{"formula": "NbMo3", "sg": "Cmmm", "xc": "PBE", "bulk modulus [GPa]": 236}
{"formula": "HfTi3CN3", "sg": "Amm2", "xc": "PET-OMat-S (machine-learned potential)", "bulk modulus [GPa]": 253}
{"formula": "NaNbO3", "sg": "Pm-3m", "xc": "PBE", "bulk modulus [GPa]": 182, "lab value": "NaNbO3 (Pbcm): bulk modulus 157.5 GPa (298 K)"}
{"formula": "In3GaN3Sb", "sg": "Pmm2", "xc": "MACE-MPA-0 (machine-learned potential)", "bulk modulus [GPa]": 85}